compound, space group, case, functional, remark, result
trimagnesium dibismuthide (Mg3Bi2), R-3c, "(0001) surface, thickness t = 11.5 Å", r2SCAN-L, -, CBM depth below vacuum 4.37 eV
O4WY, C2/c, "neutral W vacancy (V_{W}), pure-element reservoirs, 24-atom supercell", HSE06, doubtful: it includes the strain energy of another functional's geometry, defect formation enthalpy ΔH_f 5.43 eV
C4TaV5, C2/m, "(100) surface, thickness t = 18.4 Å", r2SCAN+SOC, -, calculated bandgap energy 0.00 eV
Co5Mn6Ni, Immm, -, HISS, -, net magnetic moment μ 2.55 μB/atom
InGaAl2N4, C2/m, "(010) surface, 7.5 Å film", LDA, doubtful: it includes the strain energy of another functional's geometry, surface energy 2.41 J/m2
Ag5Pt3, Cmmm, -, LDA, -, calculated bandgap energy 0.00 eV
Na3Tl2Br5, C2/m, "(100) surface, 18.9 Å film", r2SCAN+SOC, doubtful: it includes the strain energy of another functional's geometry, surface energy 0.22 J/m2
In2Ga5P3Sb4, P1, "Mg substituting for Ga (site 3 of 5), 1 in 15", r²SCAN, -, cell parameter a 4.219 Å; length of lattice vector b 4.219 Å; cell parameter along the c axis 24.47 Å; average distance from the impurity site to the 4 nearest atoms 2.711 Å; per-atom volume change ΔV/V_0 0.536 %
MnNiPd6S8, P2/m, -, MACE-MPA-0 (machine-learned potential), -, "Hill shear modulus 30.07 GPa; VRH-averaged elastic modulus E 82.68 GPa; highest zone-center phonon frequency of the computed cell 381.3 1/cm; energy of mixing ΔE_mix (reference states: Pd3NiS4 and Pd3MnS4, both in space group P42/m) -0.244 meV/atom; Poisson's ratio (Hill) 0.375; longitudinal wave velocity of the polycrystalline aggregate 5.060 km s⁻¹"
Ge3Si6Sn5, P1, -, EV93, -, calculated largest gap near E_F 0.328 eV; calculated HOMO-LUMO energy gap ΔE_HL 0.328 eV
Nb4Ru, P-1, "neutral interstitial H atom (H_{i}), supercell size: 35 atoms", vdW-DF2, -, density of states within about 0.4 eV of the Fermi energy 0.783 states/eV per atom
HgGaTeI, P3m1, -, PET-OMat-S+D3(BJ) (machine-learned potential), without LO-TO splitting, highest Γ-point phonon frequency 246 1/cm